Simulation summary

elemental silicon-I, Hf$_{\mathrm{i}}$ defect, charge 0, spin 1, about C3v symmetry, nucleus: Si with 4 Si at 2.31 to 2.36 Å, 4.83 Å from the atom with the most spin, mean of 3 alike by DD-PBE0 on HSE06 geometries (remark: the ground state is unsure; sensitive to the k-mesh; the isotropic part lacks core polarization) => isotropic ²⁹Si hyperfine parameter A$_{iso}$ -13.1 MHz, anisotropic ²⁹Si hyperfine constant b (A∥ = a + 2b) -0.47 MHz
4H-carborundum, nearest-neighbor N$_{\mathrm{i}}$–N$_{\mathrm{C}}$ pair, 4H polytype, charge +1, spin 1/2, on the quasi-cubic site of C, about Cs symmetry, nucleus: Si with 2 N at 1.67 to 1.85 Å and 2 C at 1.86 Å, 2.45 Å from the atom with the most spin by DD-PBE0 on HSE06 geometries (remark: the isotropic part lacks core polarization) => isotropic ²⁹Si hyperfine parameter A$_{iso}$ -103 MHz, anisotropic ²⁹Si hyperfine constant b (A∥ = a + 2b) -3.45 MHz
β-Si3N4 (P63/m), interstitial Ti, charge 0, spin 1, about Ci symmetry, nucleus: Si with 4 N at 1.72 to 1.76 Å, 2.8 Å from the atom with the most spin, mean of 2 alike by PBEsol on HSE06 geometries (remark: this charge is never the stable one; the isotropic part lacks core polarization) => isotropic ²⁹Si hyperfine parameter A$_{iso}$ 1.97 MHz, anisotropic ²⁹Si hyperfine constant b (A∥ = a + 2b) -1.23 MHz
alpha-quartz SiO2 (P3221), Al on Si's site next to B on Si's site, charge -1, spin 1/2, about C1 symmetry, nucleus: Si with 4 O at 1.59 to 1.63 Å, 3.24 Å from the atom with the most spin by r²SCAN on HSE06 geometries (remark: HSE06, which gave the structure, may spread the hole too far; the isotropic part lacks core polarization) => isotropic ²⁹Si hyperfine parameter A$_{iso}$ 2.89 MHz, anisotropic ²⁹Si hyperfine constant b (A∥ = a + 2b) -0.42 MHz